Calculated properties

Compound	Functional	Remark	Result
Si (111)/ZrH interface	r²SCAN with HSE06 band edges	this method failed its lab check	electron barrier 0.17 eV; hole barrier 0.95 eV
H-terminated diamond (111)/Cr<sub>3</sub>Ge interface	r²SCAN	-	interface energy 0.66 J/m²
P6<sub>3</sub>/mmc VP (10-10) grown on I-4 Cu<sub>2</sub>ZnGeTe<sub>4</sub> (001)	r²SCAN+rVV10	-	shortest distance across 2.22 Å; interface dipole -0.30 eV
SiGe (Ge content 71.875%)/SiGe (Ge content 25%) heterojunction, pseudomorphic on Si<sub>0.75</sub>Ge<sub>0.25</sub>(001)	HSE06 + spin-orbit coupling	-	electron barrier from the first layer into the second -0.216 eV; hole barrier from the first layer into the second 0.485 eV; calculated first layer's gap 0.750 eV; calculated second layer's gap 1.020 eV